DFT results

According to HSE06 (partly with r2SCAN force constants) + T-matrix and Boltzmann transport, interstitial N in wurtzite ZnO in P63mc (charge +1, 2 unpaired electrons, no free-carrier scattering, 1e20 defects/cm³) (remark: the same calculation in r2SCAN missed its lab check on dopants that give free carriers; the defect's scattering is probably a little low; leaves out scattering by the defect's spin or reorientation; from a small supercell, whose images affect the defect strongly; the longest shear waves are probably too slow) has an average inverse phonon lifetime due to defects at 0.5 THz of 0.018 ns⁻¹ and an average inverse phonon lifetime due to defects at 1 THz of 0.25 ns⁻¹.